Crystal & Space group & System & Functional & Result \\
\hline
Cu2WO4 & P-1 & F on O's site, site 2i at 0.49 0.45 0.66, in the growth that favours it most & r2SCAN with HSE06 band edges & formation energy in the +1 charge state with the Fermi level at the valence band maximum 0.02 eV; formation energy in the 0 charge state with the Fermi level at the valence band maximum 1.42 eV; formation energy in the -1 charge state with the Fermi level at the valence band maximum 3.31 eV \\
strontium gallate (SrGa$_2$O$_4$) & P2$_1$/c, No. 14 & N-on-O substitution, Wyckoff 4e, x = 0.45, y = 0.14, z = 0.47 & HSE06 & (3+/2+) level relative to the valence band maximum 0.52 eV; (3+/2+) level's depth below the conduction band minimum 4.05 eV; (2+/+) level relative to the valence band maximum 1.42 eV; (2+/+) level's depth below the conduction band minimum 3.15 eV; (+/0) level relative to the valence band maximum 2.22 eV; (+/0) level's depth below the conduction band minimum 2.35 eV \\